Calculated properties

GGA-PBEsol run on HfTiN2 [P4/mmm], (110) surface, 8.8 Å film finished: γ_surf = 1.61 J/m2
PET-OMAD-S (machine-learned potential) run on InAl3Mg2S8 [R-3m] finished: isotropic shear modulus μ (Hill approximation) = 30.02 GPa, VRH-averaged elastic modulus E = 79.73 GPa, maximum phonon frequency at Γ (simulation cell) = 396.8 cm-1, enthalpy of mixing ΔH_mix from the Fd-3m end members MgIn2S4 and MgAl2S4 = 10.24 meV/atom